First-principles data

## As2TeSe2 (space group C2/m), Ge on As's site, site 4i at 0.3 0 0.86
r2SCAN+rVV10 with HSE06 band edges results
remark: The perfect crystal gains by a distortion that a defect or a carrier set off in another calculation, so it is probably unstable at 0 K, and these numbers are for the undistorted form
unpaired-electron count n_unp at a net charge of +1: 0.00
unpaired-electron count n_unp at a net charge of 0: 1
unpaired-electron count n_unp at a net charge of -1: 0.00

## SrSnSiS4 (space group P21/m), (10-1) surface, ending in Sr over S
r²SCAN results
outward relaxation of surface Sr atoms relative to the slab center: -0.30 Å

## γ-BiB3O6, F_O, Wyckoff 4e, x = 0.23, y = 0.58, z = 0.94
HSE results
remark: further charges may be stable
(+/−) defect level above the top of the valence band: 4.07 eV
(+/−) defect level below the bottom of the conduction band: 0.87 eV

## Rb2KBiF6 (space group Fm-3m), (100) surface, ending in KBiF4 over F, from the bulk band edges
HSE results
IP: 4.97 eV

## Co2Zr6Sc (space group Immm)
r²SCAN results
calculated energy band gap: 0.00 eV

## Ga2TeS2 (space group I41md), Te_Ga
HSE results
remark: further charges may be stable
(3+/+) defect level above the top of the valence band: 0.07 eV
(3+/+) defect level below the bottom of the conduction band: 2.94 eV
(+/0) defect level above the top of the valence band: 0.95 eV
(+/0) defect level below the bottom of the conduction band: 2.06 eV
(0/−) defect level above the top of the valence band: 1.20 eV
(0/−) defect level below the bottom of the conduction band: 1.82 eV

## tetragonal KBH4
r2SCAN with HSE06 band edges results
remark: only lower bounds
p-type pinning energy E_pin(p) − E_VBM: 4.90 eV
n-type pinning energy below the conduction band minimum: 0.32 eV

## SrSnO3 (space group Imma), Li on Sr's site
HSE results
remark: The perfect crystal gains by a distortion that a defect or a carrier set off in another calculation, so it is probably unstable at 0 K, and these numbers are for the undistorted form
emission bandwidth at 300 K for electron capture by a center of charge 0: 0.68 eV

## TiHfN2(10-11) (space group R-3m), a half layer of Ti termination above N
r²SCAN results
E_surf: 2.41 J m⁻²

## bixbyite In2O3 (space group Ia-3), Zn_In, Wyckoff 24d, x = 0.28, y = 0, z = 0.25, optimal growth conditions for forming this defect
r2SCAN with HSE06 band edges results
defect formation energy at the valence band maximum (q = +2): 0.53 eV
defect formation energy at the valence band maximum (q = +1): 1.07 eV
defect formation energy at the valence band maximum (q = 0): 1.92 eV
defect formation energy at the valence band maximum (q = -1): 3.20 eV

## Ir2CaP2(10-11) (space group P3221), a half layer of Ir termination above P
r²SCAN results
E_vac − EF: 4.54 eV

## ScY3O6(10-11) (space group R-3), a half layer of Y termination above O, from the bulk band edges
HSE results
conduction band minimum below the vacuum level: 0.04 eV

## CrYS3(121) (space group Pnma), S (out of 3 S) termination above 2 S (out of 3 S) and S
r²SCAN results
ESS − EV (filled surface states): 0.42 eV
energy separation of unfilled surface states below the conduction-band bottom: 0.17 eV
scalar surface stress ½ Tr f (positive if tensile): 1.2 N/m

## NbAlBaO5 (space group C2/c), O_i, in the growth regime where the defect forms most readily
r2SCAN with HSE06 band edges results
remark: further charges may be stable
defect formation energy E^f for a mid-gap Fermi level: 1.99 eV

## Al7BN8 (space group Cm), Cr on Al's site, site 4b at 0.34 0.24 0.17
r2SCAN with HSE06 band edges results
full width at half maximum of the emission band at 300 K for hole capture at charge 0: 0.63 eV

## CdCu2GeTeSe3(110) (space group Cm), a half layer of Te termination above Cu, from the bulk band edges
HSE results
conduction band minimum below the vacuum level: 4.83 eV

## Zn4TeSe3(100) (space group P-43m), a half layer of Zn termination above TeSe, from the bulk band edges
r2SCAN+rVV10 results
conduction band minimum below the vacuum level: 3.81 eV

## AlFe5Ti4(001) (space group P4/mmm), Al termination above Fe
r²SCAN results
E_vac − EF: 3.18 eV

## M-Ta3LiO8, Ce_Li
r2SCAN with HSE06 band edges results
remark: further charges may be stable
unpaired-electron count n_unp at a net charge of +3: 0.00
unpaired-electron count n_unp at a net charge of +2: 1

## monoclinic ZrO2 (space group P21/c), Al_Zr-N_O complex
HSE results
remark: the host may rearrange around Al_Zr–N_O(0)
(2+/0) defect level above the top of the valence band: 2.43 eV
(2+/0) defect level below the bottom of the conduction band: 2.78 eV
(0/2−) defect level above the top of the valence band: 2.53 eV
(0/2−) defect level below the bottom of the conduction band: 2.68 eV

## CuP10 (space group P-1), H_i, in the growth regime where the defect forms most readily
r2SCAN+rVV10 with HSE06 band edges results
defect formation energy at the valence band maximum (q = +1): 0.60 eV
defect formation energy at the valence band maximum (q = 0): 1.84 eV
defect formation energy at the valence band maximum (q = -1): 2.80 eV

## layered NbLiO2(10-11), a half layer of Li termination above Nb, from the bulk band edges
HSE results
IP: 3.73 eV

## Bi2Ba6Te3O18(011) (space group Immm), Ba termination above O and 2 O, from the bulk band edges
HSE results
IP: 4.27 eV

## tetragonal MoNiSr2O6(001), Sr2O2 termination above NiMoO4, from the bulk band edges
r2SCAN+U results
conduction band minimum below the vacuum level: 1.82 eV